Calculated properties

Compound	Symmetry	Theory	Spectral position of the reflectivity minimum [nm]	R_min at the reflectivity dip [%]
Sc₃Pd₂Au₂ intermetallic	C2/m	DFT-r2SCAN	520	39
Mg₂NiCuGe₂ (magnesium nickel copper germanide)	Ibam	DFT-r2SCAN	530	33
LaYCu₄ intermetallic	Immm	DFT-r2SCAN	480	38
Mn₂TaGa intermetallic	P4/mmm	DFT-r2SCAN	630	49
ScAuGa intermetallic	P6̄m2	DFT-r2SCAN	460	40
Mg₃Pd₃Ga intermetallic	R3̄m	DFT-r2SCAN	440	40
Sr3Zn2Al4	P-6m2	DFT-r2SCAN	490	41
MgPdP (magnesium palladium phosphide)	P2₁/m	DFT-r2SCAN	600	27